DFT results

Task: estimate the SevenNet-0 (machine-learned potential) result for NbMoN2 in P-6m2 (-2% biaxial strain in the (0001) plane).
Answer: elastic strain energy 13.84 meV per atom and mean biaxial stress (tension positive) -10.73 GPa

Task: estimate the MACE-MPA-0 (machine-learned potential) result for manganese monotelluride (MnTe) in No. 194 (+2% strain along [11-20], no Poisson relaxation) (remark: not the ground state).
Answer: elastic strain energy 1.993 meV per atom and axial stress under uniaxial loading (tensile positive) 1.323 GPa

Task: estimate the DFT-PBEsol result for SmCo2Al3 in P6/mmm (+1% biaxial strain in the (0001) plane) (remark: doubtful: the reference from which the result counts may be unsound).
Answer: elastic strain energy -0.236 meV per atom

Q: What does PET-OMat-S (machine-learned potential) give for CoNi7Si3Ge in No. 6 (-1.2% uniaxial strain parallel to [001])?
A: The elastic strain energy is 1.090 meV per atom and the axial stress under uniaxial loading (tensile positive) is -2.627 GPa.

Task: estimate the SevenNet-l3i5 (machine-learned potential) result for LaYAl2O6 in No. 121 (-1% uniaxial strain parallel to [001]).
Answer: elastic strain energy 0.840 meV per atom and axial stress under uniaxial loading (tensile positive) -2.499 GPa

Q: What does revPBE give for SiGe3 in P-4m2 (-1% biaxial strain in the (001) plane) (remark: doubtful: it includes the strain energy of another functional's geometry)?
A: The elastic strain energy is 9.009 meV per atom.

Q: What does DFT-PBE give for cubic cadmium monosulfide in No. 216 (biaxially strained by -1% in the (001) plane)?
A: The elastic strain energy is 0.917 meV per atom and the mean biaxial stress (tension positive) is -0.484 GPa.

Task: estimate the PET-OMat-S (machine-learned potential) result for NbTi5C2N2 in No. 5 (biaxially strained by -2% in the (001) plane).
Answer: elastic strain energy 12.94 meV per atom and mean biaxial stress (tension positive) -8.978 GPa

Task: estimate the PET-OMat-S (machine-learned potential) result for MnFePd3Ni3 in No. 115 (under biaxial strain of -2.4% in the (100) plane, other dimensions fixed).
Answer: elastic strain energy 16.98 meV per atom and mean biaxial stress (tension positive) -8.853 GPa

Task: estimate the PET-MAD-S 1.6 (machine-learned potential) result for a 2D form of SnPtS2Se2 (isotropic in-plane strain of +1.2%).
Answer: elastic strain energy 3.354 meV per atom and average in-plane stress σ2D (+ tensile, − compressive) 1.114 N/m

Task: estimate the SevenNet-0 (machine-learned potential) result for RuCo5 in No. 10 (+1% strain along [010], no Poisson relaxation).
Answer: elastic strain energy 1.009 meV per atom and axial stress under uniaxial loading (tensile positive) 2.823 GPa

Task: estimate the DFT-PBEsol result for Mg2ZrO4 in No. 74 (+2% uniaxial strain parallel to [010]).
Answer: elastic strain energy 3.437 meV per atom and axial stress under uniaxial loading (tensile positive) 4.792 GPa

Q: What does EAM (force field) give for AuAg3 in No. 65 (strained +1.2% in shear between [010] and [100])?
A: The elastic strain energy is 0.379 meV per atom and the τ is 0.602 GPa.

Task: estimate the DFT-PBE result for W3MoSi8 in Cmmm (-0.5% biaxial strain in the (100) plane).
Answer: elastic strain energy 1.273 meV per atom and mean biaxial stress (tension positive) -2.862 GPa

Task: estimate the PET-OMAD-S (machine-learned potential) result for GeSiO4 in No. 20 (-1% uniaxial strain parallel to [001]).
Answer: elastic strain energy 0.187 meV per atom and axial stress under uniaxial loading (tensile positive) -0.387 GPa

Task: estimate the MACE-MPA-0 (machine-learned potential) result for WNbCSi in No. 160 (biaxially strained by +3.6% in the (0001) plane).
Answer: elastic strain energy 20.88 meV per atom and mean biaxial stress (tension positive) 6.497 GPa

Task: estimate the SevenNet-0 (machine-learned potential) result for Hf3Ni2Si3 in Cmcm (+1.6% biaxial strain in the (010) plane, other dimensions held).
Answer: elastic strain energy 8.325 meV per atom and mean biaxial stress (tension positive) 5.220 GPa

Q: What does MACE-MPA-0+D3(BJ) (machine-learned potential) give for silicon(IV) oxide (SiO2) in No. 15 (-3% uniaxial strain parallel to [010])?
A: The elastic strain energy is 2.208 meV per atom and the axial stress under uniaxial loading (tensile positive) is -1.770 GPa.

Task: estimate the CHGNet 0.3.0+D3(BJ) (machine-learned potential) result for H4NF in P63mc (+6.75% shear strain between [1-100] and [0001]).
Answer: elastic strain energy 0.376 meV per atom and τ 0.193 GPa

Q: What does DFT (LDA) give for GeSb2S4 in R3m (+1.5% biaxial strain in the (0001) plane, other dimensions held)?
A: The elastic strain energy is 4.462 meV per atom and the mean biaxial stress (tension positive) is 2.098 GPa.

Q: What does DFT-r2SCAN give for 10H-SiC in P3m1 (+3.6% uniaxial strain along [1-100]) (remark: doubtful)?
A: The elastic strain energy is 19.98 meV per atom.

Q: What does DFT (LDA) give for SnSiO4 in Pmn21 (+1.5% biaxial strain in the (100) plane, other dimensions held)?
A: The elastic strain energy is 6.781 meV per atom and the mean biaxial stress (tension positive) is 7.048 GPa.

Task: estimate the PBEsol+D3(BJ) result for GeSiCSn in No. 31 (+2% strain along [001], no Poisson relaxation).
Answer: elastic strain energy 3.466 meV per atom and axial stress under uniaxial loading (tensile positive) 3.230 GPa

Q: What does DFT-PBE give for SnGeC14 in No. 115 (biaxially strained by -0.5% in the (001) plane)?
A: The elastic strain energy is 0.821 meV per atom and the mean biaxial stress (tension positive) is -3.343 GPa.